DFT results

Crystal; Symmetry; System; Theory; Result; experiment
SiC; Cm; (010)-oriented surface, thickness t = 7.0 Å; DFT (PBE); γ_surf 1.27 J/m2; SiC (hexagonal, P63mc): mean surface energy 3 J/m²
Ga₄As₃Sb; Cm; -; DFT (PBEsol); "unit cell dimension a 15.21 angstrom; b-axis lattice constant 4.090 angstrom; length of lattice vector c 7.075 angstrom; theoretical density 5.327 g/cm3; average distance from each atom to its closest neighbor 2.487 angstrom; lattice parameter β (conventional cell) 117.7 °"; -